First-principles data

According to HSE06+D3(BJ), a neutral Hf vacancy (next to 6 Se) in ordered Hf0.6Ti0.4S0.4Se1.6 [C2/m] (supercell size: 45 atoms) (remark: doubtful: the cell, or its vacuum, may be too small for this result) has a calculated largest energy gap near the Fermi level of 1.010 eV and a calculated ε(lowest unoccupied) − ε(highest occupied) of 1.010 eV.

At the TPSS level, a Co dopant on a Ni site in InLi2Ni [F-43m] (x_Co = 25%) shows a density of states N(E) averaged over approximately EF ± 0.4 eV of 0.537 states/eV per atom, a spin polarization around the Fermi energy of -10.62 %, a net spin magnetization integrated over the cell of 0.815 μ_B and a max. atomic spin moment ms of 1.211 μ_B.

At the HSE level, a (110) film of Au5CuSn4 (approximately 12 Å thick, with Ag on the outermost Sn sites) shows a calculated band gap Eg of 0.00 eV.

According to vdW-DF-cx, the Br2K(010) surface [C2/m] (7.4 Å thick film) (remark: doubtful: it includes the strain energy of another functional's geometry) has a surface energy σ of 0.21 J/m².

At the GGA-PBEsol level, the Ba2Cu3O6Tm(101) surface [P4/mmm] (3.6 Å thick film) shows a magnetic moment of 0.33 μ_B/atom.

According to HSE, As2Si2TaV [P4mm] has a density of states N(E) averaged over approximately EF ± 0.4 eV of 0.170 states/eV per atom.

According to GGA-PBEsol, a Ni dopant on a Co site in L21 Co2FeSi (1 of 16 replaced) has a density of states N(E) averaged over approximately EF ± 0.4 eV of 1.050 states/eV per atom, a spin polarization around the Fermi energy of -62.96 %, a net spin magnetization integrated over the cell of 41.05 μ_B and a max. atomic spin moment ms of 2.756 μ_B.

According to r²SCAN, a Sb dopant on a Sn site (4-fold site) in Ru3Sn7 [Im-3m] (1 of 28 replaced) has a substitution energy of -0.21 eV.